At the HSE06 on r²SCAN geometries level, InGaZnO4 in the R3m structure with 11.1% Ti occupancy of the Ga positions (dopant density 1.4×10²¹ cm⁻³) (non-SOC calculation, crystal with distinct Ga and Zn layers, ordered array of charge-neutral dopants, undoped lattice constants from r2SCAN) (remark: not checked against measurements) shows a shift of the valence band maximum on doping, referenced to the host atomic cores of -0.073 eV, a remaining spectral weight at the top of the valence band of 95 %, a Ti character at the top of the valence band of 0.3 %, a dopant-induced CB edge shift (host-core reference) of -0.065 eV, a remaining spectral weight at the bottom of the conduction band of 98 % and a Ti contribution to the conduction band minimum of 0.7 %.

According to r2SCAN meta-GGA, F-43m InAs containing 2.8×10²⁰ cm⁻³ of Si_As defects (1.56% of As sites) (ordered neutral dopants, r2SCAN+rVV10 lattice parameters of the pristine host, spin-orbit coupling neglected) (remark: not checked against measurements) has a shift of the valence band maximum on doping, referenced to the host atomic cores of 0.059 eV, a remaining spectral weight at the top of the valence band of 94 %, a Si character at the top of the valence band of 2.9 %, a dopant-induced CB edge shift (host-core reference) of 0.049 eV, a remaining spectral weight at the bottom of the conduction band of 99 % and a Si contribution to the conduction band minimum of 0.6 %.

At the TASK on r²SCAN geometries level, InGaZnO4 in the R3m structure with 25% Mg occupancy of the Zn positions (dopant density 3.1×10²¹ cm⁻³) (non-SOC calculation, crystal with distinct Ga and Zn layers, ordered array of charge-neutral dopants, undoped lattice constants from r2SCAN) (remark: not checked against measurements) shows a shift of the valence band maximum on doping, referenced to the host atomic cores of -0.188 eV, a remaining spectral weight at the top of the valence band of 84 %, a Mg character at the top of the valence band of 0.4 %, a dopant-induced CB edge shift (host-core reference) of 0.101 eV, a remaining spectral weight at the bottom of the conduction band of 99 % and a Mg contribution to the conduction band minimum of 0.6 %.

According to r2SCAN meta-GGA, nitrogen-doped 4H-SiC (P6_3mc) with [N_C] = 7.6×10²⁰ cm⁻³ (1.56% of that sublattice) (uncharged dopants in a regular array, each on a quasi-cubic site next to 4 silicon atoms, r2SCAN lattice as before doping, 3m symmetry at the dopant, SOC ignored) (remark: not checked against measurements; another form is close in energy, and other methods may prefer it) has a shift of the valence band maximum on doping, referenced to the host atomic cores of -0.026 eV, a remaining spectral weight at the top of the valence band of 97 %, a N character at the top of the valence band of 0.4 %, a dopant-induced CB edge shift (host-core reference) of -0.082 eV, a remaining spectral weight at the bottom of the conduction band of 95 % and a N contribution to the conduction band minimum of 1.9 %.

At the r²SCAN on r²SCAN+rVV10 geometries level, 2H-MoTe2 (P63/mmc) with Re on 4.17% of the Mo sites (5.4×10²⁰ cm⁻³) (bulk layered crystal, periodic array of neutral dopants, at the undoped r2SCAN+rVV10 lattice, site symmetry mm2, no spin-orbit coupling) (remark: not checked against measurements; another form is close in energy, and other methods may prefer it) shows a shift of the valence band maximum on doping, referenced to the host atomic cores of -0.023 eV, a remaining spectral weight at the top of the valence band of 98 %, a Re character at the top of the valence band of 4.2 %, a VB edge exchange splitting (minority spin minus majority spin) of 0.034 eV, a dopant-induced CB edge shift (host-core reference) of -0.018 eV and a remaining spectral weight at the bottom of the conduction band of 89 %.

At the LAK on r²SCAN geometries level, Al-doped Si3Ge (P-4m2, 3.12% of Ge sites substituted, 3.8×10²⁰ cm⁻³) (ordered alloy, neutral dopants in a periodic supercell, undoped r2SCAN lattice parameters, without SOC) (remark: not checked against measurements) shows a shift of the valence band maximum on doping, referenced to the host atomic cores of 0.073 eV, a remaining spectral weight at the top of the valence band of 94 %, an Al character at the top of the valence band of 2.2 %, a dopant-induced CB edge shift (host-core reference) of 0.036 eV, a remaining spectral weight at the bottom of the conduction band of 98 % and an Al contribution to the conduction band minimum of 0.4 %.

At the r2SCAN meta-GGA level, InGaZnO4 (R3m) with S on 6.25% of the O sites (3.1×10²¹ cm⁻³) (crystal with Ga and Zn in separate layers, periodic array of neutral dopants, site beside 1 Ga and 3 Zn, at the undoped r2SCAN lattice, site symmetry 3m, no spin-orbit coupling) (remark: not checked against measurements; another form is close in energy, and other methods may prefer it) shows a shift of the valence band maximum on doping, referenced to the host atomic cores of 0.396 eV, a remaining spectral weight at the top of the valence band of 62 %, a S character at the top of the valence band of 28 %, a dopant-induced CB edge shift (host-core reference) of 0.177 eV, a remaining spectral weight at the bottom of the conduction band of 94 % and a S contribution to the conduction band minimum of 2.5 %.

At the TASK on r²SCAN geometries level, Si3Ge (P-4m2) containing 1.5×10²¹ cm⁻³ of substitutional P_Si (4.17% of the Si sublattice) (ordered alloy, periodic array of neutral dopants, site beside 4 Si, at the undoped r2SCAN lattice, site symmetry -42m, no spin-orbit coupling) (remark: not checked against measurements; another form is close in energy, and other methods may prefer it) shows a shift of the valence band maximum on doping, referenced to the host atomic cores of -0.113 eV, a remaining spectral weight at the top of the valence band of 98 %, a P character at the top of the valence band of 2.6 %, a dopant-induced CB edge shift (host-core reference) of -0.078 eV, a remaining spectral weight at the bottom of the conduction band of 100 % and a P contribution to the conduction band minimum of 2.2 %.

At the TASK on r²SCAN geometries level, R3m-structured InGaZnO4 with 7.7×10²⁰ W atoms per cubic centimeter in place of 6.25% of its In atoms (crystal with Ga and Zn in separate layers, periodic array of neutral dopants, at the undoped r2SCAN lattice, site symmetry 3m, no spin-orbit coupling) (remark: not checked against measurements; dopant states pin the Fermi level, so the carrier count is an estimate) shows a shift of the valence band maximum on doping, referenced to the host atomic cores of -0.007 eV, a remaining spectral weight at the top of the valence band of 99 %, a W character at the top of the valence band of 0.0 %, a VB edge exchange splitting (minority spin minus majority spin) of 0.001 eV, a dopant-induced CB edge shift (host-core reference) of 0.004 eV and a remaining spectral weight at the bottom of the conduction band of 81 %.

At the LAK on r²SCAN geometries level, SiGe (space group F-43m) doped with Sn to 1.5×10²¹ cm⁻³ (6.25% substitution of Ge) (ordered alloy, neutral dopants in a periodic supercell, undoped r2SCAN lattice parameters, without SOC) (remark: not checked against measurements) shows a shift of the valence band maximum on doping, referenced to the host atomic cores of 0.049 eV, a remaining spectral weight at the top of the valence band of 98 %, a Sn character at the top of the valence band of 6.1 %, a dopant-induced CB edge shift (host-core reference) of 0.006 eV, a remaining spectral weight at the bottom of the conduction band of 99 % and a Sn contribution to the conduction band minimum of 4.0 %.

At the HSE06 on r²SCAN geometries level, β-Ga2O3 (space group C2/m) doped with 9.5×10²⁰ cm⁻³ Sn substituting for 2.5% of the Ga (periodically repeated neutral dopants, site with 6 O neighbors, r2SCAN lattice constants of the pristine host, no SOC) (remark: not checked against measurements) shows a shift of the valence band maximum on doping, referenced to the host atomic cores of -0.037 eV, a remaining spectral weight at the top of the valence band of 97 %, a Sn character at the top of the valence band of 0.0 %, a dopant-induced CB edge shift (host-core reference) of -0.200 eV, a remaining spectral weight at the bottom of the conduction band of 99 % and a Sn contribution to the conduction band minimum of 3.8 %.

According to LAK on r²SCAN geometries, bulk ZnO (P63mc) in which aluminum occupies 6.25% of the zinc positions (impurity density 2.6×10²¹ cm⁻³) (regularly spaced neutral dopants, constrained to the pristine r2SCAN cell, no SO coupling) (remark: not checked against measurements) has a shift of the valence band maximum on doping, referenced to the host atomic cores of -0.040 eV, a remaining spectral weight at the top of the valence band of 75 %, an Al character at the top of the valence band of 0.1 %, a dopant-induced CB edge shift (host-core reference) of -0.106 eV, a remaining spectral weight at the bottom of the conduction band of 99 % and an Al contribution to the conduction band minimum of 2.5 %.